Simulation summary

Crystal  Symmetry  Method  Remark  Formation enthalpy [eV atom⁻¹]
rubidium sodium gold bromide RbNaAuBr4  Pmmm  MS-PBEl  doubtful: it includes the strain energy of another functional's geometry  -1.02
MgSn2Se2Te  Fmm2  LDA  -  -0.62
AlB2-type WB2  P6/mmm  PBEsol  -  -0.13
Fe7Ni intermetallic  I4/mmm  SevenNet-0 (machine-learned potential)  -  -0.02
Sr2AuSn intermetallic  Amm2  PBEsol  -  -0.65
BAl3As2P2  Pm  SevenNet-0 (machine-learned potential)  -  -0.33
lanthanum copper lead selenide La3CuPbSe7  P63  PET-OMat-S (machine-learned potential)  -  -1.34
Hf6CdBi2 intermetallic  P-62m  LDA  doubtful: it includes the strain energy of another functional's geometry  -0.07
In5AlP3Sb3  Amm2  MACE-MPA-0 (machine-learned potential)  -  0.03
AgTiTe2  Cm  MACE-MPA-0 (machine-learned potential)  -  -0.45
cobalt silver gallium antimonide Co2Ag2GaSb  P-6m2  MS1  doubtful: it includes the strain energy of another functional's geometry  0.16
Rh2CoAl4 intermetallic  P4/mmm  r2SCAN  -  -0.80
cesium chromium oxide Cs3CrO8  I-42m  revTPSS  -  -1.15
InB3P4  P3m1  r2SCAN+rVV10  -  -0.19
C22H12Te4  P-1  r2SCAN+rVV10+SOC  -  0.15
Fe3Pt2PdNi6  Pmm2  vdW-DF-cx  doubtful: it includes the strain energy of another functional's geometry  -0.11